Simulation summary

We ran rev-vdW-DF2 on an ordered monolayer of the phosphonic acid C10H6F17O3P (R-PO(OH)2 → RPO3H* + H*, R = 1H,1H,2H,2H-perfluorodecyl, H* on a surface anion) on uncoated GaN(10-10) substrate (3.04 molecules/nm², 1 per cell) (remark: not checked against measurements; protons moved, so the layer isn't quite the equation's product) and found that its average reaction energy per adsorbate (uncoated surface and gas as reference, negative = favourable) is -5.83 eV and its energy change per unit area on reaction of the gas with the uncoated surface (negative if energy is released) is -17.7 eV/nm².
When an ordered monolayer of the aminosilane C12H29NSi (O-H* + R-SiMe2(NMe2) → O-SiMe2R* + HNMe2, R = octyl) on hydroxylated wurtzite ZnO(0001), with 5.6 bridging OH per nm² (2.77 molecules/nm², 1 per cell) is calculated with rev-vdW-DF2 (remark: not checked against measurements; the polar slab has an unscreened field), the average reaction energy per adsorbate (uncoated surface and gas as reference, negative = favourable) is -1.29 eV and the energy change per unit area on reaction of the gas with the uncoated surface (negative if energy is released) is -3.6 eV/nm².
We ran rev-vdW-DF2 on an ordered monolayer of the thiol C6HF5S (R-SH → RS* + ½ H2, R = pentafluorophenyl) on bare Ta(110) (3.26 molecules per nm², 2 per cell) (remark: not checked against measurements; a ring has leant over, and binds through its carbons) and found that its average reaction energy per adsorbate (uncoated surface and gas as reference, negative = favourable) is -3.38 eV and its energy change per unit area on reaction of the gas with the uncoated surface (negative if energy is released) is -11.0 eV/nm².
We ran r2SCAN+rVV10 on rev-vdW-DF2 geometries on an ordered monolayer of the thiol C2H6S (R-SH → RS* + H*, R = ethyl, H* on a surface anion) on uncoated AlN(10-10) substrate (4.32 molecules/nm², 2 per cell) (remark: not checked against measurements) and found that its average reaction energy per adsorbate (uncoated surface and gas as reference, negative = favourable) is -3.24 eV.
We ran BEEF-vdW on rev-vdW-DF2 geometries on an ordered monolayer of the amine C4H11N (R-NH2 → RNH2*, R = butyl) on Nb(110) (clean surface) (4.34 molecules/nm², 1 per cell) (remark: not checked against measurements) and found that its average reaction energy per adsorbate (uncoated surface and gas as reference, negative = favourable) is -0.94 eV and its φ (uncoated substrate) is 4.68 eV.
When an ordered monolayer of the phosphonic acid C11H26NO3P (R-PO(OH)2 → RPO3H* + ½ H2, R = 11-aminoundecyl) on Mo(110) (clean surface) (3.58 molecules/nm², 1 per cell) is calculated with BEEF-vdW on rev-vdW-DF2 geometries (remark: not checked against measurements), the average reaction energy per adsorbate (uncoated surface and gas as reference, negative = favourable) is -2.92 eV and the φ (uncoated substrate) is 4.79 eV.
When an ordered monolayer of the silanetriol C7H10O3Si (O-H* + R-Si(OH)3 → O-Si(OH)2R* + H2O, R = benzyl) on fully OH-capped 4H-SiC(0001) surface, one OH per topmost Si (4.88 molecules/nm², 2 per cell) is calculated with optB88-vdW on rev-vdW-DF2 geometries (remark: not checked against measurements; on the hexagonally stacked one of this polytype's two terraces; the silanes aren't cross-linked), the average reaction energy per adsorbate (uncoated surface and gas as reference, negative = favourable) is -0.24 eV.
We ran r2SCAN+rVV10 on rev-vdW-DF2 geometries on an ordered monolayer of the carboxylic acid C12H24O2 (R-COOH → RCOO* + ½ H2, R = undecyl) on Rh(111) (clean surface) (4.6 molecules/nm², 2 per cell) (remark: not checked against measurements) and found that its average reaction energy per adsorbate (uncoated surface and gas as reference, negative = favourable) is -1.89 eV and its φ (uncoated substrate) is 5.25 eV.
We ran BEEF-vdW on rev-vdW-DF2 geometries on an ordered monolayer of the carboxylic acid C12H25NO2 (R-COOH → RCOO* + H*, R = 11-aminoundecyl, H* on a surface anion) on bare rutile SnO2(110) (2.33 molecules per nm², 1 per cell) (remark: not checked against measurements; sensitive to the slab's thickness) and found that its average reaction energy per adsorbate (uncoated surface and gas as reference, negative = favourable) is -2.98 eV.
We ran optB88-vdW on rev-vdW-DF2 geometries on an ordered monolayer of the carboxylic acid C11H5F17O2 (R-COOH → RCOO* + ½ H2, R = 1H,1H,2H,2H-perfluorodecyl) on Ni(111) (clean surface) (3.21 molecules/nm², 1 per cell) (remark: not checked against measurements) and found that its average reaction energy per adsorbate (uncoated surface and gas as reference, negative = favourable) is -2.08 eV.
We ran BEEF-vdW on rev-vdW-DF2 geometries on an ordered monolayer of the silanetriol C10H7F17O3Si (O-H* + R-Si(OH)3 → O-Si(OH)2R* + H2O, R = 1H,1H,2H,2H-perfluorodecyl) on hydroxylated α-Al2O3(1-102), with 4.1 terminal OH and 4.1 bridging OH per nm² (2.74 molecules per nm², 2 per cell) (remark: not checked against measurements; the silanes aren't cross-linked) and found that its average reaction energy per adsorbate (uncoated surface and gas as reference, negative = favourable) is -2.27 eV.
When an ordered monolayer of the carboxylic acid C7H5F9O2 (R-COOH → RCOO* + ½ H2, R = 1H,1H,2H,2H-perfluorohexyl) on Al(111) (clean surface) (3.63 molecules/nm², 1 per cell) is calculated with r2SCAN+rVV10 on rev-vdW-DF2 geometries (remark: not checked against measurements; a thicker slab binds a little more weakly), the average reaction energy per adsorbate (uncoated surface and gas as reference, negative = favourable) is -2.36 eV.